When tetragonal Ba2LaNbO6 (I4/m) (-0.8% strain applied along the [100] axis) is calculated with r2SCAN+rVV10, the energy relative to the unstrained cell is 0.421 meV/atom and the uniaxial stress, positive in tension is -1.048 GPa.
We ran HSE06+D3(BJ) on rhombohedral ordered In0.25Ga0.75Te0.5Se0.5 (R3m) and found that its mean electron effective mass is 0.12 electron masses.